Calculated properties

Within r2SCAN+rVV10, the neutral S vacancy in Ba2FeS4 in P2_1/m is found to have a change in total cell magnetization due to one vacancy of 0.72 μ_B.